First-principles data

compound & system & method & remark & result \\
\hline
displacement of one H$_{2}$O from aqueous [Co(H$_{2}$O)$_{6}$]³⁺ by Cl⁻ to form [CoCl(H$_{2}$O)$_{5}$]²⁺ & - & PBE0-D3(BJ)/SMD//B3LYP-D4 with no outer waters & the same calculation in ωB97M-V/SMD missed its lab check; the method's mean absolute error on like measurements is 8.8 log units & log10 of the binding constant at 25 °C 15.7 \\
conversion of aqueous [Pt(H$_{2}$O)$_{4}$]²⁺ to [Pt(C$_{3}$H$_{4}$N$_{2}$)(OH)(H$_{2}$O)$_{2}$]⁺ by uptake of C$_{3}$H$_{3}$N$_{2}$⁻ and loss of H$_{2}$O & ligand, in any protonation state: pyrazole & PBE0-D3(BJ)/SMD//B3LYP-D4 with 12 explicit outer waters & the same calculation in ωB97M-V/SMD missed its lab check; the method's mean absolute error on like measurements is 2.2 log units & log10 of the binding constant at 25 °C 21.1 \\
reaction [Cu(C$_{2}$H$_{4}$NO$_{2}$)(H$_{2}$O)$_{4}$]⁺ + C$_{2}$H$_{4}$NO$_{2}$⁻ ⇌ [Cu(C$_{2}$H$_{4}$NO$_{2}$)$_{2}$(H$_{2}$O)] + 3 H$_{2}$O in aqueous solution & ligand, in any protonation state: glycinate & ωB97M-V/C-PCM//B3LYP-D4 with no outer waters & the same calculation in ωB97M-V/SMD missed its lab check & log10 of the binding constant at 25 °C 19.5 \\
complex formation equilibrium [Ga(H$_{2}$O)$_{6}$]³⁺ + C$_{2}$H$_{2}$O$_{2}$S²⁻ ⇄ [Ga(C$_{2}$H$_{2}$O$_{2}$S)(H$_{2}$O)$_{4}$]⁺ + 2 H$_{2}$O in aqueous medium & ligand, in any protonation state: thioglycolate & ωB97M-V/SMD//B3LYP-D4 with 12 explicit outer waters plus a DLPNO-CCSD(T) correction found without them & the same calculation in ωB97M-V/SMD missed its lab check; the method's mean absolute error on like measurements is 2.3 log units & log10 of the binding constant at 25 °C 17.5 \\
[Pd(NH$_{3}$)$_{3}$(H$_{2}$O)]²⁺ + NH$_{3}$ ⇌ [Pd(NH$_{3}$)$_{4}$]²⁺ + H$_{2}$O in water & - & PBE0-D3(BJ)/SMD//B3LYP-D4 with 12 explicit outer waters & the same calculation in ωB97M-V/SMD missed its lab check; the method's mean absolute error on like measurements is 2.2 log units; a structure keeps a stray imaginary mode & log10 of the binding constant at 25 °C 6.2 \\
reaction of [Mg(H$_{2}$O)$_{6}$]²⁺ with HPO$_{4}$²⁻ in water to give [Mg(HPO$_{4}$)(H$_{2}$O)$_{5}$] and H$_{2}$O & ligand, in any protonation state: phosphate & ωB97M-V/SMD//B3LYP-D4 with 12 explicit outer waters & this method missed its lab check; the method's mean absolute error on like measurements is 1.8 log units & log10 of the binding constant at 25 °C 3.9; standard Gibbs energy of reaction at 25 °C -22.0 kJ/mol \\
the aqueous equilibrium [Fe(H2O)6]²⁺ + C6H5O7³⁻ ⇌ [Fe(C6H5O7)(H2O)3]⁻ + 3 H2O & ligand, in any protonation state: citrate & ωB97M-V/SMD//B3LYP-D4 with no outer waters & this method missed its lab check; the method's mean absolute error on like measurements is 8.1 log units & log10 of the binding constant at 25 °C 19.3; standard Gibbs energy of reaction at 25 °C -110.4 kJ/mol \\
[In(H$_{2}$O)$_{6}$]³⁺(aq) + C$_{2}$H$_{3}$N$_{3}$(aq) ⇌ [In(C$_{2}$H$_{3}$N$_{3}$)(H$_{2}$O)$_{5}$]³⁺(aq) + H$_{2}$O & ligand, in any protonation state: 1,2,3-triazole & PBE0-D3(BJ)/SMD//B3LYP-D4 with no outer waters & the same calculation in ωB97M-V/SMD missed its lab check; the method's mean absolute error on like measurements is 8.8 log units & log10 of the binding constant at 25 °C 2.6 \\
[In(H$_{2}$O)$_{6}$]³⁺(aq) + C$_{3}$H$_{4}$N$_{2}$(aq) ⇌ [In(C$_{3}$H$_{4}$N$_{2}$)(H$_{2}$O)$_{5}$]³⁺(aq) + H$_{2}$O & ligand, in any protonation state: imidazole & ωB97M-V/C-PCM//B3LYP-D4 with no outer waters & the same calculation in ωB97M-V/SMD missed its lab check & log10 of the binding constant at 25 °C 10.8 \\
aqueous-phase reaction [Cd(H$_{2}$O)$_{7}$]²⁺ + NH$_{2}$OH → [Cd(NH$_{2}$OH)(H$_{2}$O)$_{5}$]²⁺ + 2 H$_{2}$O & ligand, in any protonation state: hydroxylamine & r2SCAN-D4/SMD//B3LYP-D4 with no outer waters & the same calculation in ωB97M-V/SMD missed its lab check; the method's mean absolute error on like measurements is 8.8 log units & log10 of the binding constant at 25 °C 1.8 \\
reaction of [FeF$_{2}$(H$_{2}$O)$_{4}$]⁺ with F⁻ in water to give dissolved [FeF$_{3}$(H$_{2}$O)$_{3}$] and H$_{2}$O & - & ωB97M-V/SMD//B3LYP-D4 with 12 explicit outer waters & this method missed its lab check; the method's mean absolute error on like measurements is 1.8 log units & log10 of the binding constant at 25 °C 2.5; standard Gibbs energy of reaction at 25 °C -14.5 kJ/mol \\
conversion of aqueous [Co(H$_{2}$O)$_{6}$]²⁺ to [Co(HO$_{2}$)(H$_{2}$O)$_{5}$]⁺ by uptake of HO$_{2}$⁻ and loss of H$_{2}$O & ligand, in any protonation state: peroxide & r2SCAN-D4/SMD//B3LYP-D4 with no outer waters & the same calculation in ωB97M-V/SMD missed its lab check; the method's mean absolute error on like measurements is 8.8 log units & log10 of the binding constant at 25 °C 14.3 \\
aqueous equilibrium [GeCl4] + Cl⁻ + H2O ⇌ [GeCl5(H2O)]⁻ & - & LC-ωPBE-D3(BJ)/SMD//B3LYP-D4 with no outer waters & the same calculation in ωB97M-V/SMD missed its lab check; the method's mean absolute error on like measurements is 8.8 log units & log10 of the binding constant at 25 °C -1.4 \\
the aqueous equilibrium [Cu(H2O)4]⁺ + C6H4NO2⁻ ⇌ [Cu(C6H4NO2)(H2O)] + 3 H2O & ligand, in any protonation state: picolinate & ωB97M-V/SMD//B3LYP-D4 with 12 explicit outer waters plus a DLPNO-CCSD(T) correction found without them & the same calculation in ωB97M-V/SMD missed its lab check; the method's mean absolute error on like measurements is 2.3 log units & log10 of the binding constant at 25 °C 8.5 \\
the aqueous equilibrium [Ni(H2O)6]²⁺ + C3H2O4²⁻ ⇌ [Ni(C3H2O4)(H2O)4] + 2 H2O & ligand, in any protonation state: malonate & ωB97M-V/C-PCM//B3LYP-D4 with no outer waters & the same calculation in ωB97M-V/SMD missed its lab check & log10 of the binding constant at 25 °C 21.4 \\
conversion of aqueous [Sn(H$_{2}$O)$_{5}$]²⁺ to [Sn(H$_{3}$SiO$_{4}$)(H$_{2}$O)$_{4}$]⁺ by uptake of H$_{3}$SiO$_{4}$⁻ and loss of H$_{2}$O & ligand, in any protonation state: silicate & ωB97M-V/SMD//B3LYP-D4 with no outer waters & this method missed its lab check; the method's mean absolute error on like measurements is 8.1 log units & log10 of the binding constant at 25 °C 15.6; standard Gibbs energy of reaction at 25 °C -88.9 kJ/mol \\
the aqueous equilibrium [Ru(H2O)6]³⁺ + C4H5NO4²⁻ ⇌ [Ru(C4H5NO4)(H2O)3]⁺ + 3 H2O & ligand, in any protonation state: L-aspartate & LC-ωPBE-D3(BJ)/SMD//B3LYP-D4 with no outer waters & the same calculation in ωB97M-V/SMD missed its lab check; the method's mean absolute error on like measurements is 8.8 log units & log10 of the binding constant at 25 °C 44.4 \\
complex formation equilibrium [Fe(H$_{2}$O)$_{6}$]³⁺ + C$_{4}$H$_{5}$NO$_{4}$²⁻ ⇄ [Fe(C$_{4}$H$_{5}$NO$_{4}$)(H$_{2}$O)$_{3}$]⁺ + 3 H$_{2}$O in aqueous medium & ligand, in any protonation state: iminodiacetate & ωB97M-V/SMD//B3LYP-D4 with no outer waters & this method missed its lab check; the method's mean absolute error on like measurements is 8.1 log units & log10 of the binding constant at 25 °C 35.1; standard Gibbs energy of reaction at 25 °C -200.5 kJ/mol \\
the aqueous equilibrium [Co(H2O)6]²⁺ + C3H10N2 ⇌ [Co(C3H10N2)(H2O)4]²⁺ + 2 H2O & ligand, in any protonation state: 1,3-diaminopropane & LC-ωPBE-D3(BJ)/SMD//B3LYP-D4 with no outer waters & the same calculation in ωB97M-V/SMD missed its lab check; the method's mean absolute error on like measurements is 8.8 log units & log10 of the binding constant at 25 °C 13.6 \\
[Y(H$_{2}$O)$_{8}$]³⁺(aq) + HO$_{2}$⁻(aq) ⇌ [Y(HO$_{2}$)(H$_{2}$O)$_{6}$]²⁺(aq) + 2 H$_{2}$O & ligand, in any protonation state: peroxide & PBE0-D3(BJ)/SMD//B3LYP-D4 with 12 explicit outer waters & the same calculation in ωB97M-V/SMD missed its lab check; the method's mean absolute error on like measurements is 2.2 log units & log10 of the binding constant at 25 °C 6.7 \\
conversion of aqueous [Zn(H$_{2}$O)$_{6}$]²⁺ to [Zn(C$_{2}$H$_{3}$N$_{4}$)(H$_{2}$O)$_{5}$]⁺ by uptake of C$_{2}$H$_{3}$N$_{4}$⁻ and loss of H$_{2}$O & ligand, in any protonation state: 3-amino-1,2,4-triazole & ωB97M-V/SMD//B3LYP-D4 with 12 explicit outer waters & this method missed its lab check; the method's mean absolute error on like measurements is 1.8 log units & log10 of the binding constant at 25 °C 6.3; standard Gibbs energy of reaction at 25 °C -36.0 kJ/mol \\
the aqueous equilibrium [Cu(C2O4)(H2O)4] + C2O4²⁻ ⇌ [Cu(C2O4)2(H2O)]²⁻ + 3 H2O & ligand, in any protonation state: oxalate & ωB97M-V/C-PCM//B3LYP-D4 with no outer waters & the same calculation in ωB97M-V/SMD missed its lab check & log10 of the binding constant at 25 °C 19.3 \\
aqueous complexation reaction [Ru(H$_{2}$O)$_{6}$]³⁺ + CHN$_{4}$⁻ = [Ru(CH$_{2}$N$_{4}$)(OH)(H$_{2}$O)$_{4}$]²⁺ + H$_{2}$O & ligand, in any protonation state: tetrazolate & r2SCAN-D4/SMD//B3LYP-D4 with 12 explicit outer waters & the same calculation in ωB97M-V/SMD missed its lab check; the method's mean absolute error on like measurements is 1.9 log units & log10 of the binding constant at 25 °C 14.1 \\
the aqueous equilibrium [CoCl3(H2O)3]⁻ + Cl⁻ ⇌ [CoCl4]²⁻ + 3 H2O & - & PBE0-D3(BJ)/SMD//B3LYP-D4 with 12 explicit outer waters & the same calculation in ωB97M-V/SMD missed its lab check; the method's mean absolute error on like measurements is 2.2 log units & log10 of the binding constant at 25 °C 0.0 \\